First-principles data

PBEsol predicts that trigonal In$_3$RbSe$_2$ (P$\bar{3}$m1, No. 164) (keeping the RbAu$_3$Se$_2$ lattice) (remark: without LO-TO splitting) has an ω$_{max}$(Γ) of 168 cm⁻¹.
GFN1-xTB (tight binding) gives Ge9Si (I-4m2) (+2.25% shear strain between [100] and [001]) (remark: without LO-TO splitting) an ω$_{max}$(Γ) of 316 cm⁻¹.